First-principles data

crystal & space group & system & method & result \\
\hline
MgO$_2$Zn(010) surface & Pmmn, #59 & 8.5 Å film & DFT (PBEsol) & average distance from each atom to its closest neighbor 2.102 Å; slab thickness between the outermost nuclei 6.449 Å; minimum interatomic distance 2.074 Å \\
CNb(10$\bar{1}$0) surface & P6$_3$/mmc, #194 & 8.0 Å film & DFT (PBEsol) & average distance from each atom to its closest neighbor 2.166 Å; slab thickness between the outermost nuclei 6.616 Å; minimum interatomic distance 2.134 Å \\
SSeW & P3m1, #156 & ultrathin sheet, 2 layers & PBE+D3(BJ) & average distance from each atom to its closest neighbor 2.454 Å; vertical height h between the lowest and highest atoms 9.513 Å; avg. interlayer spacing 6.250 Å \\
Cl$_2$YZr & R3m, #160 & ultrathin sheet, 2 layers & PBE+D3(BJ) & average distance from each atom to its closest neighbor 2.690 Å; vertical height h between the lowest and highest atoms 15.20 Å; avg. interlayer spacing 9.107 Å \\
L12 TiZn3 & Pm-3m & (111) surface, 4.5 Å film & DFT (PBEsol) & average distance from each atom to its closest neighbor 2.566 Å; slab thickness between the outermost nuclei 2.629 Å; minimum interatomic distance 2.564 Å \\
SnSiO4 & I-4 & (100) surface, 10.5 Å film & DFT (PBEsol) & average distance from each atom to its closest neighbor 1.701 Å; slab thickness between the outermost nuclei 7.098 Å; minimum interatomic distance 1.618 Å \\
BrMoP & P6$_3$mc, #186 & ultrathin sheet, 2 layers & PBE+D3(BJ) & average distance from each atom to its closest neighbor 2.496 Å; vertical height h between the lowest and highest atoms 9.640 Å; avg. interlayer spacing 6.222 Å \\
As$_2$Ga$_2$ScTa(110) surface & F222, #22 & 4.4 Å film & DFT (PBEsol) & average distance from each atom to its closest neighbor 2.558 Å; slab thickness between the outermost nuclei 3.098 Å; minimum interatomic distance 2.485 Å \\
CoSiV(010) surface & Pnma, #62 & 5.3 Å film & DFT (PBEsol) & average distance from each atom to its closest neighbor 2.269 Å; slab thickness between the outermost nuclei 3.950 Å; minimum interatomic distance 2.198 Å \\
SnO2 & - & (001) film, about 8 Å thick, with Nb for the outermost Sn & DFT (PBEsol) & average distance from each atom to its closest neighbor 1.962 Å; vertical height h between the lowest and highest atoms 6.600 Å; substituent–host nearest-neighbor distance in the film 1.883 Å \\
CaMgTe$_2$(11$\bar{2}$0) surface & P3m1, #156 & 7.1 Å film & DFT (PBEsol) & average distance from each atom to its closest neighbor 2.808 Å; slab thickness between the outermost nuclei 5.252 Å; minimum interatomic distance 2.711 Å \\
Ge$_2$NiPt(010) surface & Pmc2$_1$, #26 & 6.0 Å film & DFT (PBEsol) & average distance from each atom to its closest neighbor 2.390 Å; slab thickness between the outermost nuclei 4.497 Å; minimum interatomic distance 2.372 Å \\
wurtzite InSb & P63mc & (11-20) surface, 9.4 Å film & DFT (PBE) & average distance from each atom to its closest neighbor 2.847 Å; slab thickness between the outermost nuclei 7.558 Å; minimum interatomic distance 2.832 Å \\
SnCd2F6 & I4/mmm & (100) surface, 4.0 Å film & DFT (PBE) & average distance from each atom to its closest neighbor 2.217 Å; slab thickness between the outermost nuclei 3.472 Å; minimum interatomic distance 2.199 Å \\
NiSi & - & (001) thin film, about 8 Å thick, with Pd for the outermost Ni & DFT (PBEsol) & average distance from each atom to its closest neighbor 2.282 Å; vertical height h between the lowest and highest atoms 7.363 Å; substituent–host nearest-neighbor distance in the film 2.402 Å \\
AsPTa$_2$(010) surface & Imm2, #44 & 8.5 Å film & DFT (PBE) & average distance from each atom to its closest neighbor 2.534 Å; slab thickness between the outermost nuclei 7.098 Å; minimum interatomic distance 2.458 Å \\
bcc Nb(110) surface & - & 9.3 Å film & DFT (PBE) & average distance from each atom to its closest neighbor 2.769 Å; slab thickness between the outermost nuclei 6.811 Å; minimum interatomic distance 2.769 Å \\
GeSnTe$_2$(11$\bar{2}$0) surface & R3m, #160 & 10.7 Å film & DFT (PBEsol) & average distance from each atom to its closest neighbor 2.811 Å; slab thickness between the outermost nuclei 8.762 Å; minimum interatomic distance 2.642 Å \\
PbSeO3 & P21/m & (001) surface, 12.8 Å film & DFT (PBE) & average distance from each atom to its closest neighbor 1.886 Å; slab thickness between the outermost nuclei 11.11 Å; minimum interatomic distance 1.680 Å \\
CdMgO$_4$Zn$_2$(11$\bar{2}$0) surface & P3m1, #156 & 4.9 Å film & DFT-LDA & average distance from each atom to its closest neighbor 1.911 Å; slab thickness between the outermost nuclei 3.659 Å; minimum interatomic distance 1.834 Å \\
SnGeO4 & Cmmm & (010) surface, 10.0 Å film & DFT (PBE) & average distance from each atom to its closest neighbor 1.957 Å; slab thickness between the outermost nuclei 9.130 Å; minimum interatomic distance 1.871 Å \\
FeMnSe$_2$ & P$\bar{4}$m2, #115 & ultrathin sheet, 2 layers & rev-vdW-DF2 & average distance from each atom to its closest neighbor 2.356 Å; vertical height h between the lowest and highest atoms 8.806 Å; avg. interlayer spacing 5.719 Å \\
C49 Si$_2$Ti(001) surface & - & 5.4 Å film & DFT (PBE) & average distance from each atom to its closest neighbor 2.495 Å; slab thickness between the outermost nuclei 3.791 Å; minimum interatomic distance 2.380 Å \\
AuNiPdSn & P3m1 & (11-20) surface, 8.0 Å film & DFT (PBEsol) & average distance from each atom to its closest neighbor 2.502 Å; slab thickness between the outermost nuclei 6.387 Å; minimum interatomic distance 2.475 Å \\